monoclinic Ag7AuGa2Sb [Cm, monoclinic] / LDA / calculated E_g: 0.00 eV